| formula | symmetry | system | theory | remark | result | experiment |
|---|---|---|---|---|---|---|
| Co3C2Se2O10 | No. 12 | neutral Co on the Se site (Co_Se), relative to the pure elements, supercell of 34 atoms | TM | doubtful: it includes the strain energy of another functional's geometry | E_form 1.5 eV | - |
| CrCuAl2 | P4/mmm | Fe substituting for Cr, 1 in 8 | DFT-PBEsol | - | substitution energy -0.4 eV | - |
| Sc2PdZn6 | C2/m | - | DFT-PBEsol | - | enthalpy of formation -0.4 eV per atom | - |
| Hf2Zr3N4 | No. 164 | neutral Zr vacancy (V_Zr) (3-fold site), calculated in a cell of 36 atoms | DFT-r2SCAN | - | mean radial shift ⟨Δr⟩ of the defect's first neighbours (negative if inward) 0.080 Å; largest displacement of a host atom 0.114 Å | - |
| Mg4CdZn3O8 | No. 1 | - | DFT-r2SCAN | - | lattice parameter along the a axis 3.293 Å; lattice parameter b 6.183 Å; c-axis length 10.21 Å | - |
| Au5Sn | R32 | - | DFT-r2SCAN | - | DOS within ~0.4 eV of EF 0.252 states/eV per atom | - |
| Mg2YIn3 | No. 12 | - | mBEEF | - | DOS within ~0.4 eV of EF 0.392 states/eV per atom | - |
| Hf4TiN5 | No. 87 | - | SevenNet-l3i5 (machine-learned potential) | - | wavenumber of the lowest-lying optical phonon at the Brillouin zone centre (negative if imaginary) 115.7 cm-1 | - |
| Ba2SrS3 | No. 164 | - | AM05 | - | reciprocal of the direction-averaged inverse hole effective mass 0.535 m_e; GH 27.87 GPa; modulus of elasticity (Hill average) 69.62 GPa; stiffness matrix element C11 80.45 GPa; stiffness matrix element C12 25.05 GPa | - |
| La2Ni3IrSn4 | C222 | Pb substituting for Sn (site 2 of 3), 1 in 12 | DFT-HSE06 | - | substitution energy 0.7 eV | - |
| HfNbTe4 | No. 164 | neutral Nb vacancy (V_Nb), calculated in a cell of 24 atoms | r2SCAN+D3(BJ) | - | mean radial shift ⟨Δr⟩ of the defect's first neighbours (negative if inward) -0.069 Å; largest displacement of a host atom 0.094 Å | - |
| AgTeSe4 | P2/c | - | DFT-HSE06 | - | theoretical energy gap 0.0 eV | - |
| zinc(II) oxide | No. 156 | Zn-site Cd (Cd_Zn) (site 6 of 6), 1/18 substitution | B3PW91 | - | theoretical largest energy gap near the Fermi level 2.524 eV; theoretical energy separation between the highest filled and lowest empty states 2.524 eV | undoped ZnO (phase not stated): band gap = 3.35 eV (bulk, listed as optical band gap) |
| AgHg2InS4 | No. 121 | neutral O interstitial defect (O_i), calculated in a cell of 32 atoms | DFT-PBEsol | - | theoretical energy separation between the highest filled and lowest empty states 0.042 eV | - |
| SnGe2Si2 | No. 1 | - | DFT-PBEsol | doubtful: it relaxed to a cell whose proportions differ from the given one's by over 8% | atomic volume 24 Å³ per atom | - |
| Pt3Sn2 | No. 63 | Sn-site In (In_Sn) (7-fold site), 1/12 substitution | DFT-HSE06 | - | DOS within ~0.4 eV of EF 0.311 states/eV per atom | - |